thermal ALD of Rh on Rh(111) from RhH(PF3)4, then H2, doses: 10 Pa for 2 s then 100 Pa for 10 s, with 5 s purges; a mean-field microkinetic model on r²SCAN+rVV10//rev-vdW-DF2 (worse than guessing on published processes) (remark: this model missed its lab check; the slab's lower magnetic state isn't used; no growth of Rh, with solid Rh2P favoured; that may be false, as this functional puts deposition too far uphill; the precursor alone deposits more if its residues can form a compound; a gap in growth may be false, as a full layer can jam in the model); net Rh deposition per ALD cycle at 400 °C: 0.00 atoms/nm²